Simulation summary

* beta-Ga2O3 [C2/m], Fe on Ga's site next to Zn on Ga's site, charge -1, spin 5/2, on the Ga site with 4 O at a mean 1.84 Å and the Ga site with 6 O at a mean 2.00 Å, about C1 symmetry, nucleus: Ga with 6 O at 1.89 to 2.09 Å, 3.02 Å from the atom with the most spin: HSE06 hybrid DFT (remark: the isotropic part lacks core polarization) ⁶⁹Ga principal hyperfine coupling constant (smallest in magnitude) 6.44 MHz, middle principal value of A(⁶⁹Ga) by magnitude 6.92 MHz, gallium-69 hyperfine parameter along the principal axis of strongest coupling 9.25 MHz
* wurtzite GaN [P63mc], Mn on Ga's site next to interstitial F, charge 0, spin 3/2, about Cs symmetry, nucleus: Ga with 4 N at 1.93 to 1.94 Å, 3.26 Å from the atom with the most spin, mean of 2 alike: HSE06 hybrid DFT (remark: the isotropic part lacks core polarization) ⁶⁹Ga principal hyperfine coupling constant (smallest in magnitude) 23.7 MHz, middle principal value of A(⁶⁹Ga) by magnitude 24.1 MHz, gallium-69 hyperfine parameter along the principal axis of strongest coupling 28.6 MHz
* zinc-blende gallium arsenide, boron–hydrogen complex (B_Ga–H_i), charge 0, spin 1/2, about C3v symmetry, nucleus: Ga with 4 As at 2.44 to 2.46 Å, 5.95 Å from the atom with the most spin, mean of 3 alike: HSE06 hybrid DFT (remark: the isotropic part lacks core polarization) ⁶⁹Ga principal hyperfine coupling constant (smallest in magnitude) 36.8 MHz, middle principal value of A(⁶⁹Ga) by magnitude 37.3 MHz, gallium-69 hyperfine parameter along the principal axis of strongest coupling 48.0 MHz
* cubic gallium phosphide, niobium-on-gallium substitution (Nb_Ga), charge +1, spin 1/2, about D2d symmetry, nucleus: Ga with 4 P at 2.36 Å, 7.72 Å from the atom with the most spin, mean of 8 alike: HSE06 hybrid DFT (remark: the isotropic part lacks core polarization) ⁶⁹Ga principal hyperfine coupling constant (smallest in magnitude) 2.88 MHz, middle principal value of A(⁶⁹Ga) by magnitude 2.91 MHz, gallium-69 hyperfine parameter along the principal axis of strongest coupling 3.51 MHz